Computed values

With r²SCAN+rVV10, we obtain for a free-standing (101) film of 6 cation layers cut from tetragonal (P42/nmc) Hf0.5Zr0.5O2 (indexed on a 3.6 × 3.6 × 5.2 Å cell, Hf and Zr in alternate planes, bare, doped with 2 Dy for Hf and 1 O vacancy per 45 Å² cell, dopants in the outermost cation layer) (remark: not checked against measurements; the doped film is only metastable) a mean effective coordination number of Dy of 6.5, a mean bond length of Dy of 2.337 Å, a mean Bader charge of Dy of 2.14 e, a shortest distance from Dy to Dy of 3.51 Å, a shortest distance from Dy to O vacancy of 4.06 Å and a mean change in the bond vectors far from the dopants of 0.02 Å.